With r2SCAN and r2SCAN+rVV10, we obtain for rhombohedral As2Te2Se (R-3m, no. 166) a static dielectric constant κ of 219. As measured, As2Te2Se (amorphous) has a static permittivity of 20.